First-principles data

At the MEAM (force field) level, the (100) surface plane of tetragonal Ti2NiAl (space group I4/mmm) (thickness t = 4.1 Å) shows a surface energy of 2.04 J/m².
According to hybrid DFT (HSE06), a neutral Sn vacancy in AgCuHgSnTe4 (space group I-4) (32-atom cell, from the pure elements) (remark: doubtful: it includes the strain energy of another functional's geometry) has a formation energy of 3.50 eV.
At the DFT (r2SCAN) level, the (101) surface plane of tetragonal BaLa2O2 (space group I4/mmm) (thickness t = 4.1 Å) shows a mean distance to the nearest neighbour of 2.647 Å, a distance between the film's outermost nuclei of 1.908 Å and a shortest distance between two atoms of 2.262 Å.
According to hybrid DFT (HSE06), the (110) surface of Mg2CuAl (space group P4mm) (4.2 Å film) (remark: doubtful) has a work function of 3.84 eV.
At the DFT-PBEsol level, Y2CoIr2Rh (space group C2/m) shows a volume of 16.6 Å³ per atom.
At the DFT (r2SCAN) level, a neutral missing Ag atom in monoclinic AgAu3Cu2Sn2 (space group Pm) (32-atom simulation cell) shows a density of states within about 0.4 eV of the Fermi level of 0.329 states/eV per atom.
At the rVV10 level, a neutral missing Te atom (site 2 of 4) in triclinic Sb6S2Te7 (space group P-1) (30-atom simulation cell) shows a mean outward shift of the defect site's first shell of neighbours of -0.140 Å and a largest shift of a host atom of 0.618 Å.
According to DFT-PBEsol, tetragonal Ru4CuAl5 (space group P4/m) has a bulk modulus of 198 GPa.